Computed values

crystal & case & functional & remark & internuclear distance r between the target silicon and the molecule's hydrogen atom that attacks it [Å] \\
\hline
hydrogenated a-Si containing 10 atomic percent hydrogen (represented by H$_{12}$Si$_{108}$) & reaction Si-H + H2 → Si-H + H2 of one molecule with one Si-H bond, at one 1.49 Å bond picked as typical, with the attacked Si bonded to 1 H and 3 Si, and the leaving H to 1 Si, in the product & r2SCAN+rVV10 & a learned potential made the glass & 1.49 \\